DFT results

When ordered Sn₀.₁₂₅Ge₀.₁₂₅Si₀.₇₅ (No. 8) (biaxially strained by +1.6% in the (010) plane, cell otherwise fixed) is calculated with DFT (PBE), the strain energy is 6.449 meV/atom and the half-trace of the in-plane stress tensor (compression negative) is 2.822 GPa.
When Sc2AlN3 (P-3m1) (-1.6% uniaxial strain along [0001]) is calculated with DFT (PBE), the strain energy is 3.900 meV/atom and the longitudinal stress in uniaxial tension (+) or compression (−) is -7.018 GPa.